According to r²SCAN, YZrRh (space group Pmmn) has an Y 4d orbital occupancy per atom of 1.9, an Y 4d-band center vs. EF (occupied states) of -1.75 eV, a Zr 4d orbital occupancy per atom of 3.1, a Zr 4d-band center vs. EF (occupied states) of -1.83 eV, a Rh 4d orbital occupancy per atom of 8.4 and a Rh 4d-band center vs. EF (occupied states) of -2.60 eV.
At the r²SCAN level, tetragonal LaPd₈Ga₄ (space group I4/mmm) shows a distance between the nearest palladium and gallium atoms of 2.59 Å and a distance between the nearest lanthanum and palladium atoms of 2.99 Å.
At the HSE level, monoclinic RbTlO (space group C2/m) shows a calculated VBM–CBM gap of 1.96 eV.
According to r2SCAN+rVV10, rhombohedral BaPb₂Sb₂ (space group R3̄m) has an ε′(633 nm) of 22 and an imaginary part of the dielectric function at 633 nm of 19.
According to r2SCAN+rVV10, orthorhombic C₇H₇NO₄ (space group Pna2₁) has a distance to the convex hull of 433 meV atom⁻¹, a cohesion energy of 4.80 eV/atom and a volumetric mass density of 1.61 g/cm³.
At the r²SCAN level, tetragonal PdAu₅Bi₄ (space group I4) shows a total DOS at the Fermi energy calculated with SOC of 0.46 per eV per atom.
At the r²SCAN level, CaGeO3 (space group I41/a) shows a second-order elastic constant C11 of 229 GPa, a second-order elastic constant C12 of 80.8 GPa, a second-order elastic constant C13 of 75.5 GPa, a second-order elastic constant C33 of 237 GPa, a second-order elastic constant C44 of 59.5 GPa and a second-order elastic constant C66 of 67.6 GPa.
At the r²SCAN level, monoclinic ZrTi₂Ni₄P₄ (space group Pm) shows a color coordinate L* of 76, an a* of 0.00, a yellowness (b*) of 2 and a chroma in the CIE L*a*b* colour space of 2.
According to r²SCAN, orthorhombic V₂Ni (space group Fmmm) has a modulus of the nickel nuclear quadrupole coupling e²Qq/h of 3.33 MHz and a highest Ni NQR frequency of 1.67 MHz.
According to r2SCAN+rVV10, SnGe2TeSe2 (space group Cmc21) has an effective mass of electrons along the crystallographic a axis of 0.31 m₀, a conduction-band effective mass along b of 0.39 m₀ and an electron effective mass along c of 0.63 m₀.
At the r2SCAN shifted to the HSE06 gap level, monoclinic K₂Zn₂MnS₄ (space group C2/m) shows a principal refractive index at 589 nm (axis nearly normal to the ab plane) of 2.16, a refractive index n along [010] at λ = 589 nm of 2.23 and a RI at 589 nm (vibration direction 4° from a) of 2.25.
According to r²SCAN, tetragonal LaRuAl₄Si₂ (space group P4/mmm) has a modulus of the ruthenium nuclear quadrupole coupling e²Qq/h of 17.2 MHz, a highest Ru NQR frequency of 5.16 MHz, a Vzz(Al) of 2.84 ×10²¹ V/m², an EFG asymmetry parameter η at the Al site of 0.89, a modulus of the aluminum nuclear quadrupole coupling e²Qq/h of 10.1 MHz and a highest Al NQR frequency of 2.71 MHz.
At the r²SCAN level, orthorhombic SrP₆N₁₂H₄ (space group Fmm2) shows a pressure coefficient of the band gap dE_g/dP of 45.3 meV/GPa, a calculated V(dE_g/dV) of -4.52 eV, a calculated aV (lowest direct gap) of -5.25 eV and an inverse volume compressibility of 99.6 GPa.
According to r²SCAN, cubic AgNi₄Se₈ (space group F4̄3m) has an orbital-resolved DOS at EF for Ag 4d (eV⁻¹ per Ag atom) of 0.11, an orbital-resolved DOS at EF for Ni 3d (eV⁻¹ per Ni atom) of 0.63 and an orbital-resolved DOS at EF for Se 4p (eV⁻¹ per Se atom) of 0.52.
According to HSE, monoclinic LaBS₃O₁₂ (space group C2/c) has a calculated VBM–CBM gap of 7.57 eV.
According to r²SCAN, orthorhombic LaMg₄Ag₂ (space group Cmmm) has a dip position in the reflection spectrum of 480 nm and a reflectivity at the bottom of the spectral dip of 59 %.
At the GW (G0W0@r2SCAN) level, Nowotny–Juza LiCdAs shows a calculated VBM–CBM gap of 0.68 eV.
At the r2SCAN+rVV10 level, monoclinic Cs₃TlTh₂Te₆ (space group C2/m) shows a Vzz(Tl) of 11.7 ×10²¹ V/m², an EFG asymmetry parameter η at the Tl site of 0.22, a Vzz(Th) of -10.4 ×10²¹ V/m², an EFG asymmetry parameter η at the Th site of 0.88, a modulus of the thorium nuclear quadrupole coupling e²Qq/h of 781 MHz and a highest Th NQR frequency of 210 MHz.
At the r²SCAN level, Ni2TiIn (space group P4/mmm) shows an interband contribution to ε2 at 0.5 eV of 18, an interband contribution to ε2 at 0.75 eV of 32, an interband contribution to ε2 at 1 eV of 28, an interband contribution to ε2 at 1.25 eV of 21, an interband contribution to ε2 at 1.5 eV of 20 and an interband contribution to ε2 at 2 eV of 19.
At the r²SCAN level, YCu2Zn (space group Pnma) shows a minimum Cu–Cu interatomic distance of 2.49 Å, a distance between the nearest copper and zinc atoms of 2.51 Å and a distance between the nearest yttrium and copper atoms of 2.72 Å.
At the HSE level, CuCoF4 (space group Cmmm) shows a calculated VBM–CBM gap of 3.03 eV.
According to r²SCAN, orthorhombic AlRhSe₃ (space group Pnma) has a hole effective mass along the b axis of 1.4 m₀, a mh* along a of 1.8 m₀ and an effective hole mass along the crystallographic c axis of 1.9 m₀.
At the r²SCAN level, tetragonal Sr₂CaPd₄In₃ (space group P4̄m2) shows an interband contribution to ε2 at 3 eV of 7.2 and an interband contribution to ε2 at 5 eV of 4.0.
According to r2SCAN+U, monoclinic K₃CuCd₂F₉ (space group C2/m) has an E_form of -2.60 eV/atom.